Calculated properties

Ti2TaGe2 (space group P4/mbm) was studied in SCAN+rVV10 (remark: doubtful: it includes the strain energy of another functional's geometry), where its E_form equals -0.7 eV/atom.

Within PET-OMat-S+D3(BJ) (machine-learned potential), rhombohedral Hf2TiS3Se3 (space group R3) is found to have an E_form of -1.4 eV/atom.

monoclinic YInGa2Al2N6 (space group C2) was studied in DFT (PBEsol), where its E_form equals -0.9 eV/atom.

orthorhombic Cu2CdGeSe2S2 (space group Fmm2) was studied in HSE06 hybrid DFT (remark: doubtful: it includes the strain energy of another functional's geometry), where its E_form equals -0.5 eV/atom.

Within rev-vdW-DF2, a sheet of YI3 (space group R-3) (1 layer) is found to have an E_form of -1.7 eV/atom.

rhombohedral Lu2PbCl2 (space group R-3m) was studied in vdW-DF-cx (remark: doubtful: it includes the strain energy of another functional's geometry), where its E_form equals -1.4 eV/atom.

Within DFT (PBEsol), Ca6Pd5Ag (space group Cmmm) is found to have an E_form of -0.6 eV/atom.

Within r2SCAN meta-GGA, tetragonal Zr2Pd2InSb (space group I-42d) is found to have an E_form of -0.8 eV/atom.

Within DFT (PBEsol), Co7Cu3 (space group P3m1) is found to have an E_form of 0.1 eV/atom.

tetragonal Cr8Sn (space group I4/mmm) was studied in r2SCAN meta-GGA (remark: doubtful: the reference from which the result counts may be unsound), where its E_form equals 0.4 eV/atom.

Within TM, tetragonal Li2TlAsS4 (space group I-42m) (remark: doubtful: it includes the strain energy of another functional's geometry) is found to have an E_form of -0.7 eV/atom.

triclinic Al4B2N2As3P (space group P1) was studied in DFT (PBEsol), where its E_form equals -0.5 eV/atom.

rhombohedral IrRhNi2Al4 (space group R-3m) was studied in HSE06 hybrid DFT (remark: doubtful: it includes the strain energy of another functional's geometry), where its E_form equals -0.9 eV/atom.

Within r2SCAN+SOC, monoclinic HfZr3Zn2In5 (space group Pm) is found to have an E_form of -0.4 eV/atom.

monoclinic Cu4Au4In (space group Cm) was studied in r2SCAN-L (remark: doubtful: it includes the strain energy of another functional's geometry), where its E_form equals 0.0 eV/atom.

monoclinic La4Ir3RhAu2 (space group Cm) was studied in r2SCAN meta-GGA, where its E_form equals -0.8 eV/atom.

NiBi (space group Cmcm) was studied in PET-OMat-S (machine-learned potential), where its E_form equals 0.1 eV/atom. Measurements on NiBi (P63/mmc) find a formation enthalpy of -7.8 kJ/mol, or -0.0404 eV/atom.

rhombohedral SrBi2HfO6 (space group R3) was studied in DFT (PBEsol), where its E_form equals -2.3 eV/atom.

Within DFT (PBEsol), Ti5Mn4Fe (space group P4/mmm) is found to have an E_form of -0.3 eV/atom.

WMoGe4 (space group Cmmm) was studied in DFT-LDA (remark: doubtful: it includes the strain energy of another functional's geometry), where its E_form equals -0.1 eV/atom.

Within DFT-LDA, monoclinic CaCdI4 (space group C2/m) (remark: doubtful: it includes the strain energy of another functional's geometry) is found to have an E_form of -1.4 eV/atom.

tetragonal Al2PAs (space group I-42d) was studied in rSCAN, where its E_form equals -0.7 eV/atom.

Within HSE06 hybrid DFT, tetragonal BaZn2AsSb (space group P4/nmm) (remark: doubtful: it includes the strain energy of another functional's geometry) is found to have an E_form of -0.6 eV/atom.

An isolated sheet of monoclinic MnGeSe4 (space group P2/m) (number of layers: 1) was studied in DFT-LDA (remark: doubtful: it includes the strain energy of another functional's geometry), where its E_form equals -0.2 eV/atom.

Li3LaAs2 (space group P-3m1) was studied in DFT (PBEsol), where its E_form equals -1.0 eV/atom.

Within r2SCAN meta-GGA, tetragonal WZnAl2 (space group I-4m2) is found to have an E_form of -0.1 eV/atom.

Within DFT (PBEsol), monoclinic Ba5SrS5O (space group Cm) is found to have an E_form of -2.2 eV/atom.

Within DFT (PBEsol), monoclinic Mg8Zn2S8TeSe (space group Cm) is found to have an E_form of -1.2 eV/atom.

tetragonal Sr2MgAu (space group P4/mmm) was studied in r2SCAN+SOC (remark: doubtful: it includes the strain energy of another functional's geometry), where its E_form equals -0.4 eV/atom.

Within r2SCAN meta-GGA, trigonal IrCoCu2Al6 (space group P3m1) is found to have an E_form of -0.5 eV/atom.

Within SG4, orthorhombic Ag5AuSn2 (space group Amm2) (remark: doubtful: it includes the strain energy of another functional's geometry) is found to have an E_form of 0.0 eV/atom.

monoclinic Ta2Re5 (space group C2/m) was studied in r2SCAN meta-GGA, where its E_form equals -0.1 eV/atom.